Within DFT-r2SCAN, a neutral Mg-on-In antisite in Mg3La3AuIn2 [P31m] (27-atom cell, from the pure elements) is found to have an energy of formation of 1.58 eV.

A neutral N vacancy (site 1 of 5) in In3Al3N5P [Cm] (36-atom cell, from the pure elements) was studied in DFT-HSE06 (remark: doubtful: it includes the strain energy of another functional's geometry), where its energy of formation equals 2.66 eV.

The point defect V_Ga^0 in Al5Ga2BAs8 [Fmm2, #42] (32-atom cell, from the pure elements) was studied in BEEF-vdW (remark: doubtful: it includes the strain energy of another functional's geometry), where its energy of formation equals 2.86 eV.

Within DFT-r2SCAN, the point defect V_Ta^0 (site 1 of 3) in Ta3HfN6 [P2_1/m, #11] (40-atom cell, from the pure elements) is found to have an energy of formation of 6.28 eV.

A neutral Zr vacancy (6-fold site) in Zr10CrSb4As [C2] (32-atom cell, from the pure elements) was studied in DFT-r2SCAN, where its energy of formation equals 0.98 eV.

A neutral O interstitial in CaCuAs [P-6m2] (24-atom cell, from the pure elements) was studied in r²SCAN+D3(BJ), where its energy of formation equals -3.02 eV.

A neutral Sr vacancy in SrPdZnGa [R3m] (32-atom cell, from the pure elements) was studied in DFT-PBEsol, where its energy of formation equals 2.62 eV.

Within optB88-vdW, the point defect Hf_Ti^0 in TiHfS2Se2 [C2/m, #12] (36-atom cell, from the pure elements) (remark: doubtful: it includes the strain energy of another functional's geometry) is found to have an energy of formation of -0.71 eV.

The point defect V_Ir^0 in Ga2Ir2Ta2Zr [R-3m, #166] (28-atom cell, from the pure elements) was studied in DFT-r2SCAN, where its energy of formation equals 4.93 eV.

Within PET-OMAD-S (machine-learned potential), the point defect V_Te^0 (site 3 of 3) in Hf3S2SeTe3 [Cm, #8] (27-atom cell, from the pure elements) (remark: doubtful: it includes the strain energy of another functional's geometry) is found to have an energy of formation of 2.56 eV.

Within DFT-r2SCAN, the point defect Mg_Sr^0 in Bi4Mg5Sr [P-3m1, #164] (40-atom cell, from the pure elements) is found to have an energy of formation of 2.47 eV.

The point defect V_S^0 in Ga2SSe2 [Cc, #9] (30-atom cell, from the pure elements) was studied in PET-OMat-S+D3(BJ) (machine-learned potential), where its energy of formation equals 1.76 eV.

The point defect v_Cl^0 (next to 2 Mg and 1 V) in V2MgCl6 [C2/m, #12] (27-atom cell, from the pure elements) was studied in rVV10 (remark: not the ground state), where its energy of formation equals 4.43 eV.

The point defect Mg_Au^0 in BiAu2Mg [P4/mmm, #123] (32-atom cell, from the pure elements) was studied in r²SCAN+SOC (remark: doubtful: it includes the strain energy of another functional's geometry), where its energy of formation equals -0.05 eV.

Within BLYP+D3(BJ), a neutral Ga interstitial in Ga3P2As [P3m1] (48-atom cell, from the pure elements) (remark: doubtful: it includes the strain energy of another functional's geometry) is found to have an energy of formation of 3.06 eV.

The point defect Zr_Ag^0 in AgIrZrSc [F-43m, #216] (32-atom cell, from the pure elements) was studied in DFT-r2SCAN, where its energy of formation equals 0.62 eV.